Calculated properties

* NiAlSn (space group F-43m): DFT-PBEsol elastic constant C44 54.13 GPa, Poisson's ratio (Hill average) 0.298, longitudinal speed of sound in a polycrystal 5.309 km/s, transverse speed of sound in a polycrystal 2.850 km/s, elastic Debye temperature 369.0 K
* GaMnMoC (space group P3̄m1): DFT-HSE06 (remark: doubtful) elastic constant C44 113.2 GPa, Poisson's ratio (Hill average) 0.191, longitudinal speed of sound in a polycrystal 6.026 km/s, transverse speed of sound in a polycrystal 3.723 km/s, elastic Debye temperature 524.4 K